Calculated properties

VSi₄C₄Sn [Cm] by SevenNet-0 (machine-learned potential) (remark: without LO-TO splitting) => top zone-centre optical mode 824 cm⁻¹
Ni₂Fe [P2/m], shear strain of +3.6% between the [010] and [001] directions by EAM (force field) => E_strain 6.292 meV atom⁻¹, shearing stress (τ) 5.311 GPa